Calculated properties

According to HSE06, AuIn₂ (No. 225) (+1.5% uniaxial strain along [110], other dimensions held) has a computed band-gap energy of 0.00 eV. Experiment gives unstrained AuIn2 (Fm-3m) a band gap of 0 eV (a metal, no gap).

At the DSH level, K3AuS2 (R-3c) shows a computed band-gap energy of 4.79 eV.